When beta-BiCsS₂ is calculated with r2SCAN, the mass density is 4.86 g/cm³, the E_hull (compound itself excluded from the hull) is 10 meV per atom and the E_coh per atom is 3.11 eV/atom.

When Cd₄Re₂₅ (I4̄3m, No. 217) (no spin) is calculated with r2SCAN, the mass density is 18.89 g/cm³, the E_coh per atom is 6.50 eV/atom and the DOS(EF) is 0.51 per eV per atom.

When Tc₂₄Ti₂₂Zr₄Ba (P4/mmm, No. 123) is calculated with r2SCAN, the mass density is 7.60 g/cm³, the E_hull (compound itself excluded from the hull) is 47 meV per atom, the E_coh per atom is 5.90 eV/atom and the DOS(EF) is 0.84 per eV per atom.

When Zr₃KO₂N₂ (P6₃mc, No. 186) is calculated with PBEsol, the mass density is 6.03 g/cm³, the E_hull (compound itself excluded from the hull) is 59 meV per atom and the DOS(EF) is 0.49 per eV per atom.